When the reaction Ru(dmbd)(CO)3* → Ru(CH3C(CH2)C(CH2)CH2)(CO)3* + H* on Ru(10-15) (dmbd: 2,3-dimethylbutadiene) is calculated with RPBE//rev-vdW-DF2 (remark: it probably has a faster way to split; only an estimate, as no saddle converged), the activation energy from the adsorbed reactant is 1.09 eV and the TS energy vs. gas-phase reactant is -0.30 eV.